DFT results

## a-InGaZnO4 cooled at a rate of 3 × 10¹² K/s, O atom (bonded to 1 Ga and 3 Zn; 2.69 Å from the defect) at an O vacancy holding two H (charge 0; as two H on metals; the missing O was bonded to 2 In and 1 Zn; nearest metals In at 2.0 Å, In at 2.1 Å, Zn at 2.2 Å, Ga at 2.9 Å and Zn at 3.3 Å)
r2SCAN meta-GGA results
remark: not checked against measurements; a learned potential made the glass; with the core hole its sign may differ
O 1s XPS binding energy shift (initial-state approximation) referenced to the mean of all O sites in the defect-free film: 0.50 eV
initial-state chemical shift of the O 1s XPS binding energy from the same atom's defect-free value: -0.21 eV